DFT results

## tetragonal CaCo2N2 in I4/mcm, No. 140
WC results
formation energy: -0.55 eV per atom